r²SCAN+rVV10 gives Cs$_{3}$Ge$_{2}$Br$_{7}$ (#139) a VB1–VB2 splitting of 0.40 eV.

r²SCAN+U predicts that MnCoAc$_{2}$O$_{6}$ (#225) has a principal component of the electric field gradient at the cobalt site of 10.6 ×10²¹ V/m², an EFG asymmetry parameter η at the Co site of 0.00, an abs(C$_{Q}$) for Co of 108 MHz, a Co NQR frequency ν$_{NQR}$ (highest line) of 23.2 MHz, a principal component of the electric field gradient at the manganese site of -0.008 ×10²¹ V/m² and an EFG asymmetry parameter η at the Mn site of 0.00.

r²SCAN gives InNa$_{6}$Cl$_{8}$ (#225) a m$_{e}$* of 1.80 m_0.

r²SCAN predicts that Pd$_{6}$Ca$_{5}$Sr (#71) (remark: metallic, and in good metals electrons carry most of the heat) has a K/μ of 2.80, a longitudinal wave velocity of 3.85 km/s, a S-wave velocity V$_{S}$ of 1.89 km/s, a mean sound velocity v$_{m}$ of 2.13 km/s, a Debye temp. of 225 K and a minimum lattice contribution to the thermal conductivity of 0.54 W/m-K.